Calculated properties

We ran LDA on r²SCAN+rVV10 geometries on a slab model of the tetragonal ZrO2 (101) surface (P42/nmc, free-standing, 6 cation layers) (indexed with a 3.6 × 3.6 × 5.2 Å unit cell, 1×2 lateral cell, unpassivated faces, 2 La at Zr sites plus 1 vacant O site per 91 Å² cell, dopants in the outermost cation layer) (remark: not checked against measurements) and found that its La dopant formation energy with hexagonal La2O3 as source and monoclinic ZrO2 as sink is -1.369 eV per La and its Δ(E_vac,near − E_vac,far) on doping (faces near to and far from the dopants) is -0.65 eV.
When a Si dangling bond (backed by three Si, a model of the Pb1 centre) with B in place of the Si (charge -1; spin moment 1 μB; 1.0 Å into the Si from the interface; nearest its centre are B at 0.0 Å, Si at 2.0 Å and Si at 2.0 Å) in a stack of SiO2 on Si(001) is calculated with PBEsol on HSE06 geometries (remark: atoms' shifts narrowly missed their lab check; one small model of the interface), the defect-induced Si 2p BE shift without final-state effects (one atom 2.0 Å from the defect center, lower signed value of the 2 site types there) is -0.76 eV, the mean initial-state Si 2p core-level shift (CLS) in binding energy due to the defect for 2 atoms at 2.0 Å from its centre (higher in value of 2 inequivalent sets there) is -0.47 eV, the mean initial-state O 1s core-level shift (CLS) in binding energy due to the defect for 2 atoms at 3.1 Å from its centre is -0.65 eV, the defect-induced initial-state O 1s core-level shift for one atom 3.2 Å from the defect center is -0.68 eV, the defect-induced initial-state Si 2p core-level shift for one atom 3.2 Å from the defect center is -0.43 eV and the defect-induced initial-state Si 2p core-level shift for one atom 3.3 Å from the defect center is -0.40 eV.
When the etch step (*Si)(*SiH)2Si(OCH3) + H2O(g) → (*Si)(*SiH)Si(OCH3)(OH) + *SiH2 (H2O breaking the Si-Si chain bond) on slab of Si(110) whose top-layer atoms are each capped with one H (1.25 nm² slab model) is calculated with r²SCAN+rVV10 (remark: this method missed its lab check on barriers), the energy barrier from the adsorbed reactants to the transition state is 2.06 eV, the ΔE‡ measured from the separated reactants is 1.82 eV, the activation energy of the reverse reaction is 1.56 eV and the effective barrier (largest energy rise from an earlier to a later state along the pathway) is 2.06 eV.
When the gas-phase dissociative ionization e⁻ + SnH3(OSiMe3) → SnH2(OSiMe3)⁺ (rearranged) + H + 2 e⁻ is calculated with CCSD(T)//ωB97X-D3(BJ) (remark: not checked against measurements), the thermodynamic threshold (T = 0 K) is 9.61 eV.
We ran r²SCAN-D4//ωB97X-D3(BJ) on a silylation intermediate (In(CH3)3 + Si2Cl6 → In(SiCl3)(CH3)2 + SiCl3CH3, gas phase) (singlet, whose only reacting bonds are the old Si-Si and the new Si-C) (remark: not checked against measurements) and found that its enthalpy relative to the separated reactants at 298 K is 35.2 kJ/mol.
When W substituting for Mo at the tetragonal MoSi2(110)/Ti-terminated TiN(111) coincidence interface (A = 0.71 nm² per solute, coincidence lattice of 4:9 surface meshes, azimuthal rotation 0.1°, TiN strained by 0.9% and 0.6%) is calculated with DFT-PBEsol (remark: the same calculation in r2SCAN missed its lab check; an idealized interface, with no sites tried inside the TiN; the conductor would break within itself first), the Rice-Wang embrittlement energy per solute atom, signed negative for embrittlers and positive for cohesion enhancers, solute ending up on the TiN fracture surface is 4.19 eV.
When an O atom (bonded to 2 Si at 1.64 Å with an angle of 149°; 1.6 Å from the defect's centre; at the Si/SiO2 interface at the channel's lower face) at a Si dangling bond (backed by two Si and one O) (charge 0; spin moment 1 μB; 0.5 Å into the Si from the Si/SiO2 interface at the channel's lower face) in a stack of (001) silicon with Hf0.5Zr0.5O2 over an interlayer of SiO2 is calculated with r²SCAN ΔSCF on HSE06 geometries (remark: atoms' shifts narrowly missed their lab check; one small model of the interface; the mean of any spin-split line), the O 1s core-level shift relative to the mean binding energy inside the defect-free amorphous SiO2 on the channel's upper face is -1.27 eV.
We ran HSE06 on r²SCAN geometries on an O atom (bonded to 2 In and 1 Ga; 3.11 Å from the defect) at an O vacancy (charge 0; the missing O was bonded to 3 In and 1 Ga; nearest metals Ga at 1.6 Å, In at 2.0 Å, In at 2.3 Å, In at 2.7 Å and Ga at 3.4 Å) in non-crystalline In-Ga oxide of metal composition In:Ga = 3:1 (remark: such values missed their lab check; a learned potential made the glass; it may ionize in a larger cell) and found that its ¹⁷O QCC (C_Q) is 4.27 MHz.
We ran LDA on r²SCAN+rVV10 geometries on La-for-Hf substitution at the (010)-plane 180° ferroelectric domain wall in o-phase (Pca2_1) HfO2 (with the tetragonal pattern reversed and the polar layers in register, which is locally Pbca, at -2% biaxial strain across the polar axis, charge -1, defect at (0, 0, 0) of the non-polar parent's cell, one defect per 52 Å² of wall, wall moving with oxygen crossing the cation plane) (remark: not checked against measurements; uncorrected for its images' field, which can attract the wall) and found that its domain-wall step barrier through the defect, easier direction is 0.668 eV, its harder-direction activation barrier for a domain-wall step across the defect is 0.785 eV, its highest overall energy barrier for domain-wall motion past the defect in the easier direction is 0.943 eV and its highest overall energy barrier for domain-wall motion past the defect in the harder direction is 1.010 eV.
When the reaction TiCpCl3* → Ti(cyclo[CCHCHCHCH])Cl3* + H* on Al-terminated Al3Ti(110) precovered with 2.9 CH3CH(CH2)CH3 per nm² (lateral cell area: 1.4 nm²) is calculated with rev-vdW-DF2 (remark: this method missed its lab check on clean surfaces' barriers; the program warned about an electronic state; the layer rearranges into a higher form than its reference, and a lower one may exist; the search may have missed a lower arrangement of the layer), the barrier height from the adsorbed reactant to the transition state is 1.12 eV.
When polar orthorhombic HfO2 (space group Pca2_1) with 6.25% of the cations replaced by Y and 6.25% by Nb (biaxially strained (+2%) (001) film, single Hf28Y2Nb2O64 SQS, coherent polarization reversal, O-crossing path through Pbcm (cation planes traversed)) is calculated with r²SCAN+rVV10 (remark: this method missed its lab check; real films switch at far lower fields), the Ec (intrinsic, max. path slope, forward) is 16.4 MV/cm and the Ec (intrinsic, max. path slope, backward) is 16.4 MV/cm.
When Ba on Hf's site next to Ti on Hf's site in monoclinic HfO2 in P21/c (charge -3, spin 1/2, about C1 symmetry, nucleus: Ti with 6 O at 1.83 to 2.24 Å, part of the defect and with the most spin) is calculated with PBEsol on HSE06 geometries, the Voronoi spin population of the atom is 0.821 electrons.